Simulation summary

Compound & System & Method & Remark & Reaction energy without zero-point or thermal corrections [eV] & Reaction free energy ΔG(T = 200 °C, p$_{i}$ = 1 bar for each gas) [eV] & Reaction free energy ΔG(T = 300 °C, p$_{i}$ = 1 bar for each gas) [eV] & Reaction free energy ΔG(T = 400 °C, p$_{i}$ = 1 bar for each gas) [eV] \\
\hline
reaction Mo(PhMe)2(g) + 6 CH3CH(CH3)OH(g) → Mo(s) + 6 CH3C(CH3)O(g) + 14/3 CH3CHCH2(g) & - & RPBE//rev-vdW-DF2 & this method missed its lab check, putting depositions too far uphill & 0.50 & -3.97 & -4.80 & -5.62 \\
reaction Ru(acac)2(CO)2(g) + 18 H2O(g) → Ru(s) + 12 CO2(g) + 25 H2(g) & acac: acetylacetonate & r²SCAN+rVV10//rev-vdW-DF2 & this method missed its lab check, putting depositions too far uphill & 11.70 & -2.37 & -4.35 & -6.39 \\
the reaction Ir(acac)(CO)2(g) + 19/2 O3(g) → Ir(s) + 3 CO2(g) + 4 CO(g) + 19/2 O2(g) + 7/2 H2O(g) & acac: acetylacetonate & optB88-vdW//rev-vdW-DF2 & this method missed its lab check, putting depositions too far uphill & -28.78 & -35.58 & -36.97 & -38.33 \\
reaction Rh(cod)Cp(g) + 26 HCOOH(g) → Rh(s) + 39 CO(g) + 43/2 H2(g) + 13 H2O(g) & cod: 1,5-cyclooctadiene & optB88-vdW//rev-vdW-DF2 & this method missed its lab check, putting depositions too far uphill & 39.16 & 0.86 & -5.75 & -12.37 \\
reaction CoH(PF3)4(g) + SiH3CH3(g) → CoSi(s) + 4 PF3(g) + 3/2 H2(g) + CH4(g) & - & RPBE//rev-vdW-DF2 & this method missed its lab check, putting depositions too far uphill & 0.00 & -3.32 & -3.95 & -4.58 \\